Calculated properties

- NaAgO [F-43m], (110) surface, 8.1 Å film: PBE+D3(BJ) E_vac − E_CBM 3.39 eV
- trirutile-type magnesium tantalate(001) surface, 18.4 Å thick: PBE0@PBE E_vac − E_CBM 3.74 eV
- Hf2S3Se, free-standing 2D crystal: DFT-r2SCAN E_vac − E_CBM 4.98 eV
- ZnHgSTe(11-20) surface [P3m1, #156], 4.3 Å thick: PBE+D3 E_vac − E_CBM 3.29 eV
- Hg2SeTe(110) surface [Pmc2_1, #26], 11.6 Å thick: DFT-PBEsol E_vac − E_CBM 4.70 eV
- germanium monotelluride (GeTe), free-standing 2D crystal: DFT-PBEsol E_vac − E_CBM 3.47 eV
- HfSn3S8 [P-3m1], sheet, 1 layer: rev-vdW-DF2 E_vac − E_CBM 6.22 eV
- zincblende gallium antimonide(110) surface [F-43m, #216], 4.4 Å thick: DFT-PBE E_vac − E_CBM 3.90 eV; vs experiment: electron affinity = 4.06 eV (single crystal, (110) face, photoelectric threshold minus gap)
- TlAs (thallium arsenide), film with its surfaces parallel to the (110) planes, ~9 Å thick, outermost As replaced by P: PBE+D3(BJ) E_vac − E_CBM 4.57 eV
- zincblende gallium(III) nitride(110) surface, 11.3 Å thick: DFT (LDA) E_vac − E_CBM 4.48 eV; vs experiment: GaN (wurtzite, P63mc): electron affinity = 4.1 eV (298 K)
- In3NP2 [P3m1], (11-20) surface, 7.9 Å film: DFT (LDA) E_vac − E_CBM 4.72 eV
- MoSSe [P-3m1, #164], free-standing 2D crystal, thickness 1 layer: DFT (LDA) (remark: doubtful) E_vac − E_CBM 3.86 eV